Task: estimate the N12 result for a neutral Pd vacancy (next to 9 Pd and 3 Pt) in Pt2Pd5 (C2/m) (28-atom cell, Pd-rich) (remark: doubtful: it includes the strain energy of another functional's geometry).
Answer: ΔEf 1.59 eV

Task: estimate the HSE06 result for the neutral N vacancy (V_N) (next to 2 Ga and 2 In) in orthorhombic GaIn2N3 (C2221) (24-atom cell, chemical potentials of the pure elements) (remark: doubtful: it includes the strain energy of another functional's geometry).
Answer: ΔEf 2.25 eV

Task: estimate the HSE06 result for the neutral Y vacancy (V_Y) (next to 3 S and 3 Se) in triclinic S3Se2Y6 (P-1) (33-atom cell, chemical potentials of the pure elements) (remark: doubtful: it includes the strain energy of another functional's geometry).
Answer: ΔEf 1.39 eV

Task: estimate the HSE06 result for neutral antisite Cr on the Ti sublattice (Cr_Ti) in orthorhombic CCrN2Ti2 (Immm) (30-atom cell, chemical potentials of the pure elements) (remark: doubtful: it includes the strain energy of another functional's geometry).
Answer: ΔEf 2.35 eV